Simulation summary

Formula; System; Method; Remark; Surface stress f_xx (x along the 7.55 Å cell edge, tensile > 0) [N/m]; Surface stress σ_s perpendicular to the 7.55 Å cell vector (negative if compressive) [N/m]; Magnitude of the surface shear stress along the 7.55 Å cell edge [N/m]
I41/amd TiO2 (anatase) as a freestanding (100) slab 8 cation layers thick; 2×1 slab model with a 72 Å² cross section, 4 HCl added to each of its two faces; r2SCAN+rVV10; not checked against measurements; 0.40; 0.15; 0.03